Calculated properties

compound & space group & method & V/N [Å³ per atom] \\
\hline
Rb2Fe2SnSi5O16 & P1 & r2SCAN+U & 16 \\
β-HfMo₂O₈ & #15 & DFT-HSE06 & 13 \\
PtCd₁₅Ge₈Si₈P₃₂ & #81 & r2SCANh & 22 \\
AlTe & #10 & r2SCAN+rVV10 & 32 \\
Mg2Ni3Ga & R-3m & DFT-r2SCAN & 14 \\
NiZn₃ & #8 & DFT-r2SCAN & 13 \\
Hf23TiO24N16 & Pmm2 & r2SCANh & 14 \\
Hf₈Cd₂Al₂N₅ & #164 & DFT-r2SCAN & 15 \\